crystal	symmetry	system	functional	remark	result
BaCaSb4	Pm	Ge substituting for Sb (site 4 of 4), 1 in 16	DFT-PBE	-	DOS near EF (about ±0.4 eV) 0.266 states/eV per atom
D019 MgCd3	-	substitutional indium on the cadmium site, substituted fraction x = 1/18	AM05	doubtful	DOS near EF (about ±0.4 eV) 0.305 states/eV per atom
La5Sn3I	P63/mcm, hexagonal	-	DFT (LDA)	-	DOS near EF (about ±0.4 eV) 0.888 states/eV per atom
Ti3C2Ge MAX phase	-	substitutional niobium on the titanium site (6-fold site), substituted fraction x = 1/24	DFT (LDA)	-	DOS near EF (about ±0.4 eV) 0.317 states/eV per atom
hexagonal close-packed rhenium	-	-	DFT (LDA)	-	DOS near EF (about ±0.4 eV) 0.833 states/eV per atom
CoPtSi2	Pmn21, orthorhombic	neutral cobalt on the silicon site (site 1 of 2), cell size N_atoms = 32	DFT-PBEsol	-	DOS near EF (about ±0.4 eV) 0.406 states/eV per atom; spin polarization near the Fermi level -16.25 %; net μ_spin per cell 3.329 Bohr magnetons; largest on-site spin moment 1.837 Bohr magnetons
HfTaS2Te2	-	neutral hafnium vacancy in a sheet, cell size N_atoms = 36	DFT-PBE	-	DOS near EF (about ±0.4 eV) 0.420 states/eV per atom
SnSiGe2	R3m, rhombohedral	-	rSCAN	-	DOS near EF (about ±0.4 eV) 0.043 states/eV per atom
NiO	Fm-3m	-	DFT-PBEsol	doubtful	DOS near EF (about ±0.4 eV) 0.961 states/eV per atom
Th8Cd3Cu	P422, tetragonal	substitutional aluminum on the cadmium site (site 3 of 3), substituted fraction x = 1/6	DFT-PBEsol	-	DOS near EF (about ±0.4 eV) 1.179 states/eV per atom
HfNb2Zr3C3N3	P31m, trigonal	-	DFT-PBE	-	DOS near EF (about ±0.4 eV) 0.252 states/eV per atom
C15 TaV2	-	-	DFT-r2SCAN	-	DOS near EF (about ±0.4 eV) 1.383 states/eV per atom